First-principles data

According to r2SCAN meta-GGA, an O atom (bonded to 1 In, 1 Ga and 2 Zn; 2.68 Å from the defect) at an O vacancy holding one H (charge -1; as H on metal; the missing O was bonded to 2 In and 2 Zn; nearest metals Zn at 1.8 Å, In at 1.9 Å, In at 1.9 Å, Zn at 2.5 Å and Zn at 3.1 Å) in amorphous mixed oxide of indium, gallium and zinc in the atomic proportions 5:1:6 (remark: such values missed their lab check; a learned potential made the glass; the structure isn't a minimum in HSE06; metals trap two of the electrons, and in HSE06 such forms are almost never as stable as charge +1) has an oxygen-17 quadrupolar coupling C_Q of 2.21 MHz and an EFG asymmetry parameter η of 0.23.

At the LAK on r2SCAN geometries level, an O atom (bonded to 2 In and 2 Zn; 3.85 Å from the defect) at an O vacancy (charge +2; the missing O was bonded to 4 Zn; nearest metals Zn at 1.8 Å, Zn at 1.9 Å, Zn at 2.0 Å, Zn at 2.1 Å and Zn at 3.0 Å) in amorphous In-Zn mixed oxide with a molar In-to-Zn ratio of 1:3 (remark: such values missed their lab check; a learned potential made the glass) shows an oxygen-17 quadrupolar coupling C_Q of -3.00 MHz.

At the r2SCAN with semicore states level, an O atom (bonded to 4 Zn at 1.91 to 2.04 Å) in amorphous Ga-Zn oxide (Ga:Zn = 1:5) (defect-free, quenched sample 4) (remark: such values missed their lab check; a learned potential made the glass) shows an oxygen-17 quadrupolar coupling C_Q of -2.78 MHz.

According to LAK on r2SCAN geometries, an O atom (of a hydroxyl; neighbours Ga at 2.16 Å (which has 5 O), In at 2.20 Å (6 O), In at 2.20 Å (6 O); H at 0.969 Å; 0.97 Å from the defect) at an O vacancy holding two H (charge +2; as one H on metal and a hydroxyl; the missing O was bonded to 4 In; nearest metals In at 2.1 Å, In at 2.5 Å, In at 2.6 Å, In at 3.1 Å and In at 3.7 Å) in amorphous mixed oxide of indium, gallium and zinc in the atomic proportions 3:1:1 (remark: such values missed their lab check; a learned potential made the glass) has an oxygen-17 quadrupolar coupling C_Q of -6.06 MHz and an EFG asymmetry parameter η of 0.42.

At the LAK on r2SCAN geometries level, an O atom (bonded to 3 In; to 4 In without the defect; 2.78 Å from the defect) at an O vacancy holding two H (charge 0; as two H on metals; the missing O was bonded to 2 In and 1 Zn; nearest metals Zn at 2.0 Å, In at 2.2 Å, In at 2.5 Å, Zn at 2.7 Å and In at 3.5 Å) in amorphous In-Zn mixed oxide with a molar In-to-Zn ratio of 5:1 (remark: such values missed their lab check; a learned potential made the glass; includes a lasting rearrangement of the glass) shows an oxygen-17 quadrupolar coupling C_Q of 3.28 MHz.

According to LAK on r2SCAN geometries, an O atom (bonded to 2 Ga and 1 Zn; 3.09 Å from the defect) at interstitial H (charge -1; as a hydroxyl; nearest metals Zn at 2.5 Å, Zn at 2.5 Å, Ga at 2.6 Å, Ga at 2.6 Å and Ga at 2.9 Å) in amorphous In-Ga-Zn oxide (In:Ga:Zn = 1:2:1) (remark: such values missed their lab check; a learned potential made the glass; metals trap two of the electrons, and in HSE06 such forms are almost never as stable as charge +1; includes a lasting rearrangement of the glass) has an oxygen-17 quadrupolar coupling C_Q of 5.75 MHz.

At the LAK on r2SCAN geometries level, an O atom (bonded to 1 In and 2 Ga; 3.69 Å from the defect) at an O vacancy (charge +2; the missing O was bonded to 1 In and 2 Ga; nearest metals Ga at 2.1 Å, In at 2.3 Å, Ga at 3.1 Å, Ga at 3.5 Å and In at 3.6 Å) in amorphous In-Ga mixed oxide with a molar In-to-Ga ratio of 1:5 (remark: such values missed their lab check; a learned potential made the glass) shows an oxygen-17 quadrupolar coupling C_Q of 5.64 MHz.

According to LAK on r2SCAN geometries, an O atom (bonded to 2 In and 2 Ga; 3.88 Å from the defect) at an O vacancy (charge 0; the missing O was bonded to 4 In; nearest metals In at 1.8 Å, In at 1.9 Å, In at 2.4 Å, In at 2.5 Å and Ga at 3.5 Å) in amorphous In-Ga mixed oxide with a molar In-to-Ga ratio of 2:1 (remark: such values missed their lab check; a learned potential made the glass) has an oxygen-17 quadrupolar coupling C_Q of -3.44 MHz.

According to r2SCAN meta-GGA, an O atom (bonded to 1 In and 2 Ga; 3.44 Å from the defect) at interstitial H (charge -1; as a hydroxyl; nearest metals Ga at 2.5 Å, Ga at 2.5 Å, Ga at 2.5 Å, Ga at 2.6 Å and In at 2.8 Å) in amorphous In-Ga mixed oxide with a molar In-to-Ga ratio of 1:2 (remark: such values missed their lab check; a learned potential made the glass; metals trap two of the electrons, and in HSE06 such forms are almost never as stable as charge +1; includes a lasting rearrangement of the glass) has an oxygen-17 quadrupolar coupling C_Q of 4.99 MHz and an EFG asymmetry parameter η of 0.54.

At the LAK on r2SCAN geometries level, an O atom (bonded to 2 In and 1 Ga at 1.81 to 2.16 Å) in amorphous In-Ga-Zn oxide (In:Ga:Zn = 3:2:1) (defect-free, quenched sample 3) (remark: such values missed their lab check; a learned potential made the glass) shows an oxygen-17 quadrupolar coupling C_Q of 4.95 MHz.

According to HSE06 on r2SCAN geometries, an O atom (bonded to 1 Ga and 3 Zn; 2.86 Å from the defect) at an O vacancy holding one H (charge +1; as H on metal; the missing O was bonded to 1 Ga and 2 Zn; nearest metals Zn at 2.0 Å, Ga at 2.1 Å, Zn at 2.3 Å, Ga at 2.9 Å and Ga at 3.2 Å) in amorphous Ga-Zn oxide (Ga:Zn = 1:1) (remark: such values missed their lab check; a learned potential made the glass) has an oxygen-17 quadrupolar coupling C_Q of 3.75 MHz.

At the HSE06 on r2SCAN geometries level, an O atom (bonded to 2 Ga and 1 Zn; 3.01 Å from the defect) at an O vacancy with one H 2.4 Å away (charge -1; as H on metal; the missing O was bonded to 3 Ga; the metals nearest to the vacant site are Ga at 1.5 Å, Ga at 1.7 Å, Ga at 2.1 Å, Ga at 3.1 Å and Zn at 3.4 Å) in amorphous Ga-Zn mixed oxide with a molar Ga-to-Zn ratio of 5:1 (remark: such values missed their lab check; a learned potential made the glass; metals trap two of the electrons; the sign means little, as η is near 1) shows an oxygen-17 quadrupolar coupling C_Q of 5.26 MHz.

According to r2SCAN meta-GGA, an O atom (bonded to 2 Ga and 2 Zn; 3.61 Å from the defect) at an O vacancy holding two H (charge +2; as one H on metal and a hydroxyl; the missing O was bonded to 1 Ga and 3 Zn; nearest metals Ga at 1.7 Å, Zn at 2.3 Å, Zn at 2.8 Å, Zn at 3.0 Å and Zn at 3.4 Å) in amorphous Ga-Zn mixed oxide with a molar Ga-to-Zn ratio of 1:2 (remark: such values missed their lab check; a learned potential made the glass) has an oxygen-17 quadrupolar coupling C_Q of 1.51 MHz and an EFG asymmetry parameter η of 0.20.

At the HSE06 on r2SCAN geometries level, an O atom (bonded to 2 In and 2 Zn; to 2 In and 1 Zn without the defect; 2.55 Å from the defect) at interstitial H (charge -1; as H on metal; nearest metals In at 1.8 Å, Zn at 1.9 Å, Zn at 2.1 Å, In at 2.9 Å and In at 2.9 Å) in amorphous In-Zn oxide (In:Zn = 1:2) (remark: such values missed their lab check; a learned potential made the glass; usually not the lowest form at this charge) shows an oxygen-17 quadrupolar coupling C_Q of 2.55 MHz.

According to HSE06 on r2SCAN geometries, an O atom (bonded to 3 In; 3.51 Å from the defect) at an O vacancy with one H 2.4 Å away (charge -1; as H on metal; the missing O was bonded to 2 In, 1 Ga and 1 Zn; the metals nearest to the vacant site are In at 1.5 Å, In at 1.8 Å, Zn at 2.6 Å, Ga at 2.9 Å and Zn at 3.7 Å) in amorphous mixed oxide of indium, gallium and zinc in the atomic proportions 5:1:3 (remark: such values missed their lab check; a learned potential made the glass; it may ionize in a larger cell; metals trap two of the electrons, and in HSE06 such forms are almost never as stable as charge +1) has an oxygen-17 quadrupolar coupling C_Q of 5.87 MHz.

At the LAK on r2SCAN geometries level, an O atom (bonded to 2 In and 1 Ga; 2.89 Å from the defect) at an O vacancy (charge +2; the missing O was bonded to 1 In and 2 Ga; nearest metals Ga at 1.8 Å, In at 1.9 Å, Ga at 2.9 Å, Ga at 3.2 Å and In at 3.7 Å) in amorphous In-Ga mixed oxide with a molar In-to-Ga ratio of 1:1 (remark: such values missed their lab check; a learned potential made the glass) shows an oxygen-17 quadrupolar coupling C_Q of 4.99 MHz.

At the r2SCAN meta-GGA level, an O atom (bonded to 3 Ga; 2.54 Å from the defect) at an O vacancy holding one H (charge +1; as H on metal; the missing O was bonded to 2 Ga and 1 Zn; nearest metals Ga at 1.9 Å, Zn at 2.0 Å, Ga at 2.5 Å, Ga at 2.5 Å and Zn at 3.5 Å) in amorphous Ga-Zn oxide (Ga:Zn = 2:1) (remark: such values missed their lab check; a learned potential made the glass; includes a lasting rearrangement of the glass) shows an oxygen-17 quadrupolar coupling C_Q of 5.68 MHz and an EFG asymmetry parameter η of 0.09.

According to r2SCAN with semicore states, an O atom (bonded to 3 Ga at 1.87 to 1.91 Å) in Ga2O3 in the amorphous state (defect-free, melt-quenched sample 8) (remark: such values missed their lab check; a learned potential made the glass) has an oxygen-17 quadrupolar coupling C_Q of 6.18 MHz.

At the LAK on r2SCAN geometries level, an O atom (of a hydroxyl; neighbours Ga at 1.87 Å (which has 4 O), Ga at 2.15 Å (5 O), In at 2.34 Å (6 O); H at 0.995 Å; 1.0 Å from the defect) at interstitial H (charge +1; as a hydroxyl; nearest metals Ga at 2.2 Å, Zn at 2.4 Å, Ga at 2.7 Å, In at 2.8 Å and In at 2.9 Å) in amorphous mixed oxide of indium, gallium and zinc in the atomic proportions 1:4:1 (remark: such values missed their lab check; a learned potential made the glass; the sign means little, as η is near 1) shows an oxygen-17 quadrupolar coupling C_Q of -4.35 MHz and an EFG asymmetry parameter η of 0.97.

At the r2SCAN meta-GGA level, an O atom (neighbours Ga at 1.83 Å (which has 4 O), Ga at 1.85 Å (4 O), In at 2.27 Å (6 O); H at 2.21 Å; 2.22 Å from the defect) at interstitial H (charge -1; as H on metal; nearest metals Ga at 1.5 Å, Ga at 2.5 Å, Ga at 2.7 Å, In at 2.9 Å and In at 3.2 Å) in amorphous In-Ga-Zn oxide (In:Ga:Zn = 2:3:1) (remark: such values missed their lab check; a learned potential made the glass; usually not the lowest form at this charge) shows an oxygen-17 quadrupolar coupling C_Q of 7.25 MHz and an EFG asymmetry parameter η of 0.49.

According to r2SCAN meta-GGA, an O atom (neighbours Ga at 1.93 Å (which has 4 O), Zn at 1.97 Å (4 O), Zn at 1.99 Å (3 O), In at 2.16 Å (5 O); 2.54 Å from the defect) at an O vacancy (charge +2; the missing O was bonded to 1 Ga and 3 Zn; nearest metals Zn at 2.0 Å, Zn at 2.5 Å, Zn at 2.8 Å, Zn at 2.8 Å and Ga at 3.0 Å) in amorphous mixed oxide of indium, gallium and zinc in the atomic proportions 1:3:6 (remark: such values missed their lab check; a learned potential made the glass; includes a lasting rearrangement of the glass) has an oxygen-17 quadrupolar coupling C_Q of 1.76 MHz and an EFG asymmetry parameter η of 0.77.

At the r2SCAN meta-GGA level, an O atom (bonded to 3 In; 3.54 Å from the defect) at an O vacancy holding one H (charge -1; as H on metal; the missing O was bonded to 3 In and 1 Ga; nearest metals Ga at 1.7 Å, In at 1.9 Å, In at 2.4 Å, In at 2.5 Å and In at 3.6 Å) in amorphous In-Ga oxide (In:Ga = 3:1) (remark: such values missed their lab check; a learned potential made the glass; it may ionize in a larger cell; metals trap two of the electrons, and in HSE06 such forms are almost never as stable as charge +1) shows an oxygen-17 quadrupolar coupling C_Q of 5.61 MHz and an EFG asymmetry parameter η of 0.53.

According to LAK on r2SCAN geometries, an O atom (of a hydroxyl; neighbours In at 2.07 Å (which has 5 O), In at 2.30 Å (6 O), In at 2.47 Å (6 O); H at 1.010 Å; 1.01 Å from the defect) at interstitial H (charge +1; as a hydroxyl; nearest metals In at 2.6 Å, Zn at 2.6 Å, In at 2.6 Å, In at 2.7 Å and In at 3.2 Å) in amorphous In-Zn mixed oxide with a molar In-to-Zn ratio of 1:1 (remark: such values missed their lab check; a learned potential made the glass) has an oxygen-17 quadrupolar coupling C_Q of 4.12 MHz and an EFG asymmetry parameter η of 0.68.

According to r2SCAN meta-GGA, an O atom (bonded to 1 In and 3 Zn; 2.91 Å from the defect) at an O vacancy holding two H (charge 0; as two H on metals; the missing O was bonded to 4 In; nearest metals In at 2.2 Å, In at 2.3 Å, In at 2.4 Å, In at 2.8 Å and Zn at 3.0 Å) in amorphous In-Ga-Zn oxide (In:Ga:Zn = 2:1:3) (remark: such values missed their lab check; a learned potential made the glass) has an oxygen-17 quadrupolar coupling C_Q of -2.06 MHz and an EFG asymmetry parameter η of 0.62.